Simulation summary

Within r2SCAN+rVV10, NiAsP in #31 is found to have an energy of formation of -0.36 eV per atom.

Within vdW-DF3-opt2, BiPbAsTe in #25 is found to have an energy of formation of -0.14 eV per atom.

Within rev-vdW-DF2, TlIF in #12 is found to have an energy of formation of -1.15 eV per atom.

NbCaO₂N in #9 was studied in r2SCAN, where its energy of formation equals -2.53 eV per atom.

Within r2SCAN+rVV10, AcCuSb2 in I4/mmm is found to have an energy of formation of -0.80 eV per atom.

CaHf2S4 in R-3m was studied in r2SCAN+rVV10, where its energy of formation equals -1.84 eV per atom.

LuTe4 in P4/nmm was studied in r2SCAN+rVV10, where its energy of formation equals -0.72 eV per atom.

Within r2SCAN, intermetallic SrZn₂ in #74 is found to have an energy of formation of -0.25 eV per atom.

PbAgSeI in #156 was studied in r2SCAN, where its energy of formation equals -0.46 eV per atom.

Within r2SCAN, Ca₃Cu₄Ge (calcium copper germanide) in #140 is found to have an energy of formation of -0.06 eV per atom.

Na4BaSb2 in R-3m was studied in r2SCAN, where its energy of formation equals -0.78 eV per atom.

WHg₂Te₂O₈ in #2 was studied in r2SCAN, where its energy of formation equals -1.25 eV per atom.

Within r2SCAN+rVV10, intermetallic TiNb₂MoHg in #107 is found to have an energy of formation of -0.02 eV per atom.

When ThCl4 (I41/amd) is measured, the formation enthalpy is -1186.2 kJ/mol (298 K). beta-ThCl₄ was studied in r2SCAN+rVV10, where its energy of formation equals -2.58 eV per atom.

Within r2SCAN+rVV10, Sr3As2O2Te4 in C2 is found to have an energy of formation of -1.52 eV per atom.

PbSm₃Ga₅O₁₄ (lead samarium gallium oxide) in #143 was studied in r2SCAN, where its energy of formation equals -2.50 eV per atom.

MnO₆H₃As in #4 was studied in r2SCAN+rVV10, where its energy of formation equals -1.37 eV per atom.

Within r2SCAN, intermetallic Pd₄InPbBi₂ in #8 is found to have an energy of formation of -0.32 eV per atom.

Ca₂TiO₄ (calcium titanium oxide) in #26 was studied in r2SCAN, where its energy of formation equals -3.34 eV per atom.

Within r2SCAN, Rb2BaF4 in I-42d is found to have an energy of formation of -3.41 eV per atom.

Within r2SCAN, Sr₂MgSi₂ (strontium magnesium silicide) in #127 is found to have an energy of formation of -0.38 eV per atom.

Within r2SCAN, Cd3In in Pm-3m is found to have an energy of formation of 0.03 eV per atom.

Within PBEsol, Au₅Ga₄Sb₃ (gold gallium antimonide) in #166 is found to have an energy of formation of -0.13 eV per atom.

Li15Mg6Cu15Sb4 in R-3m was studied in PBEsol, where its energy of formation equals -0.31 eV per atom.